Computed values

Task: estimate the rev-vdW-DF2 result for atomic I adsorbed on Ru/Si-terminated CsCl-type RuSi(110) precovered with 3.1 PF3 per nm² (0.97 nm² cell).
Answer: smallest bond length between I of the adsorbate and Ru of the surface 2.84 Å